crystal	symmetry	system	theory	cleavage energy [J m-2]
monoclinic Bi₂Sc₂Sb₂Te₉	Cm	freestanding sheet, 1 layer	r2SCAN+D3(BJ)	0.30
trigonal SbSe₂	P-3m1	freestanding sheet, 3 layers	rVV10	0.53
rhombohedral BiSbSe₂Te	R3m	freestanding sheet, 2 layers	PET-OMat-S+D3(BJ) (machine-learned potential)	0.37
NbMoS2Se2	C2/m	sheet, 2 layers	r2SCAN+D3(BJ)	0.48